Calculated properties

Compound  Space group  System  Functional  Remark  Result
gas-phase reaction Hf(CH3)2Cp2 → Hf(cyclo[CCHCHCHCH])(CH3)Cp + CH4  -  -  r2SCAN-D4//PBE0-D3(BJ)  the same calculation in ωB97M-V missed its lab check on main-group barriers  Eyring activation enthalpy at 298 K (single step) 228.0 kJ mol⁻¹
LaRh₂Si₂  #139  r²SCAN geometry  HSE06 + Boltzmann transport with a constant mean free path  the same calculation in r2SCAN missed its lab check  apparent carrier concentration from the magnitude of the mean Hall coefficient at 295 K 4.38 ×10²² cm⁻³; Hall mobility per nanometre of carrier mean free path (T = 295 K) 0.801 cm²/Vs